DFT results

## thermal ALD of Mo on Mo(110) from Mo(C6H6)2, then H2, doses: 10 Pa for 2 s then 100 Pa for 10 s, with 5 s purges
a mean-field microkinetic model on r²SCAN+rVV10//rev-vdW-DF2 (worse than guessing on published processes) results
remark: this model missed its lab check; the model has no sink for the precursor's carbon, so any that stays limits growth; unlimited, CVD-like growth from an endless supply of gas, with solid MoC favoured; may be a numerical spike
net Mo growth per cycle at 200 °C: 300 atoms/nm²